{"compound": "SrPd2BiP", "space_group": "I4mm, #107", "system": "(110)-oriented surface, 8.9 Å thick film", "method": "r²SCAN+rVV10", "remark": "doubtful: it includes the strain energy of another functional's geometry", "surface energy [J m⁻²]": 0.8}
{"compound": "ordered CdS0.2Te0.8", "space_group": "R3m, #160", "system": "(11-20)-oriented surface, 4.5 Å thick film", "method": "PET-OMAD-S (machine-learned potential)", "surface energy [J m⁻²]": 0.2}